We ran GGA-PBEsol on U2SbAsSe2 (P21/m) and found that its calculated E_g is 0.00 eV.
When Fe3Pt4Cu (P4/mmm) is calculated with rMS-RPBEl (remark: doubtful: it includes the strain energy of another functional's geometry), the ΔH_f is -0.29 eV per atom.
When Mo3NbS2Se6 (P3m1) is calculated with r2SCAN+rVV10, the cell parameter a is 3.313 Å and the length of lattice vector c is 25.66 Å.
We ran GGA-PBEsol on Au3La3As2PH3 (R3) and found that its G_Hill is 49.50 GPa, its polycrystalline Young's modulus (Hill) is 125.7 GPa, its maximum zone-centre phonon frequency ω_max of the modelled cell is 1224 cm-1, its enthalpy of mixing ΔH_mix from the P3m1 end members LaAuAsH and LaAuPH is -2.226 meV per atom, its isotropic Poisson ratio (VRH) is 0.269 and its longitudinal sound velocity v_l (polycrystalline) is 4.105 km s⁻¹.
When the (111) surface of L12 Fe3Ni (Pm-3m) (8.0 Å film) is calculated with PET-OMat-S (machine-learned potential), the surface energy per unit area is 2.24 J/m2.
When Ta incorporated on the vanadium sublattice (next to 8 Mo and 6 V) in MoV (Pmmn) (dopant: Ta, 12.5%) is calculated with r2SCAN-L, the DOS within ~0.4 eV of E_F is 0.882 states/eV per atom.
When a (010) film of TiPt2 (about 8 Å thick) is calculated with GGA-PBEsol, the workfunction is 4.60 eV.
We ran r²SCAN on Cl incorporated on the Se sublattice (site 1 of 2) in CuBSe2 (Pna21) (1/16 substitution) and found that its cell parameter a is 6.093 Å, its cell parameter along the b axis is 7.382 Å, its length of lattice vector c is 6.111 Å, its mean distance between the dopant and its 4 nearest neighbours is 2.509 Å and its ΔV_atom/V_atom is 1.281 %.
When neutral Cu on the Sb site in Cu3SbTe4 (I-42m) (40-atom supercell, referenced to the pure elements) is calculated with r²SCAN, the formation energy is 0.24 eV.
We ran MVS on the (010) surface of Mg2HgSe3 (Cc) (19.1 Å film) and found that its VBM depth below vacuum is 6.63 eV.
When a thin (100)-oriented layer of InPd2Ti2 (approximately 11 Å thick, indexed in the ordered unit cell, with Pt on the outermost Pd sites) is calculated with GGA-PBEsol, the near-E_F spin polarization is 12.01 % and the highest spin moment of any atom is 0.485 Bohr magnetons.
When Al3Pd2Sc3Si(10-10) (P-62m) (film thickness 18.4 Å) is calculated with WC, the workfunction is 3.10 eV.